Simulation summary

Calculations on CdZn4S5 (space group R3m) with Stillinger-Weber (force field) (remark: without LO-TO splitting) yield a highest phonon wavenumber at q = 0 (without LO–TO splitting) of 463 cm^-1.
With HSE06 hybrid DFT, we obtain for VRh7 (space group Fm-3m, cubic) a V/N of 13.4 Å3/atom.
Calculations on NaSr2AcTe2Se2 (space group P2/m) (+1% uniaxial strain along [010]) with DD-r2SCANH yield a theoretical energy gap of 2.69 eV.
Calculations on ordered GaAs0.4Sb0.6 (space group R-3m, rhombohedral) (in the unit cell of In5As2Sb3) with DFT (PBEsol) yield a wavenumber of the lowest-lying optical phonon at the Brillouin zone centre (negative if imaginary) of -26.67 cm^-1.
With DFT (PBEsol), we obtain for Ga3P2As (space group P3m1, trigonal) a V/N of 20.9 Å3/atom.
With SCAN, we obtain for PdAuSn4 (space group P4/mmm, tetragonal) a V/N of 23.3 Å3/atom.
With rev-vdW-DF2, we obtain for GeInSbSe (space group P3m1) a V/N of 29.6 Å3/atom.
Calculations on Ca2NiCu (space group Amm2, orthorhombic) with DFT (PBEsol) yield a density of states within about 0.2 eV of the Fermi energy of 0.481 states/eV per atom, a mean Fermi speed of 4.648 10⁵ m/s, an arithmetic mean of the Voigt and Reuss shear moduli of 22.50 GPa, a Young's modulus (Voigt–Reuss–Hill average) of 57.75 GPa, a Drude ħω_p (rms average over x, y and z) of 3.865 eV and an orientationally averaged ρλ figure of merit of 18.47 10⁻¹⁶ Ω m².
Calculations on LuWN3 (space group Ama2, orthorhombic) with PET-OMAD-S (machine-learned potential) yield a bulk modulus B_0 of 112 GPa.
With HSE06 hybrid DFT, we obtain for SrCaAuSb (space group F-43m, cubic) (uniaxial [100] strain of +1.5%) a density of 6.413 g/cc, a mean nearest-neighbour distance of 3.315 Å, a shortest Sb nearest-neighbour distance of 3.323 Å, a d_max from Sb to its first coordination shell of 3.374 Å and an average lateral strain of -0.409 %.
Calculations on BaGa2O4 (space group C2) with r2SCAN meta-GGA yield a V/N of 15.8 Å3/atom.
With PET-OMat-S (machine-learned potential), we obtain for Pb2Si (space group I-4m2) an arithmetic mean of the Voigt and Reuss shear moduli of 10.54 GPa, a Young's modulus (Voigt–Reuss–Hill average) of 28.78 GPa, an elastic constant C11 of 53.13 GPa, an elastic constant C12 of 24.26 GPa, an elastic constant C13 of 29.81 GPa and an elastic constant C33 of 47.85 GPa.
With DFT (PBEsol), we obtain for CsKH2S2 (space group Pm, monoclinic) (+1% biaxial strain parallel to (100)) a total energy per atom referenced to zero strain of 0.232 meV per atom and a ⟨σ_∥⟩ (tension positive) of 0.152 GPa.
With r2SCAN meta-GGA, we obtain for GaAl2As2Sb (space group I-4m2, tetragonal) (uniaxial [100] strain of +0.75%) (remark: without LO-TO splitting) a highest phonon wavenumber at q = 0 (without LO–TO splitting) of 372 cm^-1.
Calculations on ZrTi2N (space group Cmmm, orthorhombic) (in the unit cell of ZrTi2O) with r2SCAN meta-GGA yield a density of states within about 0.2 eV of the Fermi energy of 0.425 states/eV per atom, a mean Fermi speed of 3.828 10⁵ m/s, a Drude ħω_p (rms average over x, y and z) of 3.648 eV and an orientationally averaged ρλ figure of merit of 17.48 10⁻¹⁶ Ω m².
With r2SCAN meta-GGA, we obtain for Na3AgAu2F6 (space group C2/m, monoclinic) an electron effective mass m* of 1.03 m0.
Calculations on ordered PbSe0.5S0.5 (space group C2/m, monoclinic) with rVV10 (remark: doubtful: it includes the strain energy of another functional's geometry) yield a ΔH_f of -0.63 eV/atom.
With HSE06 hybrid DFT, we obtain for β-SrGeP2O8 a theoretical energy gap of 6.51 eV.
Calculations on Rb2SnH6 (space group P-3m1, trigonal) (in the unit cell of K2SnH6) with HSE06 hybrid DFT yield a theoretical E_g^dir of 2.406 eV.
With DFT (PBEsol), we obtain for Sr2Sc2O5 (space group C2/m, monoclinic) (pressurized to 5 GPa) (remark: without LO-TO splitting) a highest phonon wavenumber at q = 0 (without LO–TO splitting) of 590 cm^-1.
Calculations on Pt2Cu (space group I4/mmm, tetragonal) with BEEF-vdW (remark: without LO-TO splitting) yield a highest phonon wavenumber at q = 0 (without LO–TO splitting) of 208 cm^-1.
With PBEsol0, we obtain for rock-salt CaO (-2% biaxial strain parallel to (110)) a wavenumber of the lowest-lying optical phonon at the Brillouin zone centre (negative if imaginary) of 295.8 cm^-1.
With MACE-MPA-0+D3(BJ) (machine-learned potential), we obtain for Sr2ScNbO6 (space group Fm-3m, cubic) a polycrystalline longitudinal sound velocity of 7.348 km s⁻¹, a speed of sound (shear waves, polycrystal) of 4.229 km s⁻¹ and a θ_D from elastic constants of 587.2 K.
Calculations on Y4GaSi3 (space group Cm, monoclinic) with PET-OMat-S (machine-learned potential) yield a bulk modulus B_0 of 82 GPa.